{"compound": "Mg2Au9Ag", "space_group": "P4/mmm", "method": "DFT-PBEsol", "density of states N(E) averaged over approximately EF ± 0.4 eV [states/eV per atom]": 0.296}
{"compound": "Cr3Si", "space_group": "Pm-3n", "method": "vdW-DF-C09", "density of states N(E) averaged over approximately EF ± 0.4 eV [states/eV per atom]": 0.673}
{"compound": "Mg8Rh2Au", "space_group": "P-1", "system": "V_Mg^0 defect (next to 1 Au, 6 Mg and 3 Rh), 33-atom cell", "method": "DFT-PBEsol", "density of states N(E) averaged over approximately EF ± 0.4 eV [states/eV per atom]": 0.395}
{"compound": "Hf2Ni3CuAl2", "space_group": "P3m1", "system": "Fe_Ni defect (next to 3 Al, 1 Cu, 4 Hf and 3 Ni), 8.33% Fe", "method": "hybrid DFT (HSE06)", "density of states N(E) averaged over approximately EF ± 0.4 eV [states/eV per atom]": 0.381}